Calculated properties

LAK on r²SCAN geometries gives bulk SnO₂ (P42/mnm) in which Mo substitutes for 4.17 mol% of the Sn (dopant density 1.1×10²¹ cm⁻³) (neutral dopants arranged periodically, fixed undoped r2SCAN cell, without spin-orbit interaction) (remark: not checked against measurements) a dopant scattering potential for electrons (rms matrix element times cell volume, between states 0.65 Å⁻¹ apart and 1.50 eV from the band edge) of 55 eV Å³.